- P4_2/nmc ZrO2 (101) on top of Fm-3m Al (111): r2SCAN+rVV10 (remark: it rests on a soft mode; this method missed its lab check) static εzz of the film (z along the normal) 48.6
- P21/c La2Si2O7(001) on Im-3m Fe(100): r2SCAN+rVV10 (remark: this method missed its lab check) static εzz of the film (z along the normal) 10.7